* a-InGaZnO$_{4}$ at a low density of 5.53 g/cm³, O atom (bonded to 1 In and 2 Ga; 2.89 Å from the defect) at an O vacancy holding one H (charge -1; as H on metal; the missing O was bonded to 1 In, 1 Ga and 1 Zn; nearest metals Ga at 1.8 Å, Zn at 1.9 Å, In at 2.6 Å, Ga at 2.8 Å and Ga at 3.4 Å): r²SCAN (remark: not checked against measurements; a learned potential made the glass; metals trap two of the electrons, and in HSE06 such forms are almost never as stable as charge +1; without the cell's charged background, about 0.2 eV higher per unit of positive charge; with the core hole its sign may differ) initial-state O 1s binding energy relative to the average for oxygen in the defect-free film 0.96 eV, initial-state ΔBE(O 1s) vs. the same atom without the defect 0.11 eV